PbGeCl4 [Pmn21]
functional: RPBE
hole mass (harmonic mean over directions): 2.829 m_e

Mg3Zn3Al4N8 [C2]
functional: r2SCAN meta-GGA
remark: doubtful
hole mass (harmonic mean over directions): 1.163 m_e

Sn2PtS3Se3 [Cm]
functional: DFT (PBE)
hole mass (harmonic mean over directions): 0.705 m_e

HfSnS4 [Pc]
functional: DFT (PBEsol)
hole mass (harmonic mean over directions): 0.510 m_e
shear modulus (Hill average): 40.21 GPa
Young's modulus (Hill average): 104.6 GPa
Poisson's ratio (Hill average): 0.301
longitudinal speed of sound in a polycrystal: 4.883 km/s

Ga3AlIn2N6 [P31m]
functional: PBEsol+D3
hole mass (harmonic mean over directions): 0.385 m_e
energy of mixing from GaAlN2 and GaInN2 in the P3m1 structure: -19.02 meV/atom

silicon(IV) sulfide [P2_1/c], 2D sheet, 1L
functional: r2SCAN+rVV10
hole mass (harmonic mean over directions): 1.506 m_e

SiGeO4 [C2221]
functional: DFT (PBE)
hole mass (harmonic mean over directions): 2.655 m_e
energy of mixing from SiO2 and GeO2 in the P41212 structure: 14.42 meV/atom

KNaPt4Se3S3 [Cm]
functional: DFT (PBE)
remark: doubtful
hole mass (harmonic mean over directions): 1.274 m_e

K5NaSb2 [P3m1]
functional: DFT (PBEsol)
remark: doubtful
hole mass (harmonic mean over directions): 1.291 m_e

Ge2CO2 [I-4m2], sheet, 3 layers
functional: PBEsol+D3(BJ)
remark: doubtful
hole mass (harmonic mean over directions): 0.515 m_e

GeAsSe [Pnna], 2D sheet, number of layers: 2
functional: PBE+D3(BJ)
hole mass (harmonic mean over directions): 1.081 m_e

GeSb2SeTe3 [Cm]
functional: rev-vdW-DF2
remark: doubtful: the gap is so narrow that the bands may be inverted
hole mass (harmonic mean over directions): 0.105 m_e

HgZnS2O8 [Pm]
functional: PBE+D3(BJ)
hole mass (harmonic mean over directions): 1.652 m_e

GaB3N3As [Cm], 2D sheet, 1L
functional: DFT-LDA
hole mass (harmonic mean over directions): 0.263 m_e

alpha-divanadium pentoxide [Pmmn], 2D sheet, 1L
functional: DFT-LDA
hole mass (harmonic mean over directions): 3.725 m_e

CsCrAsPTe7 [P1]
functional: DFT (PBE)
remark: doubtful: the gap is so narrow that the bands may be inverted
hole mass (harmonic mean over directions): 0.690 m_e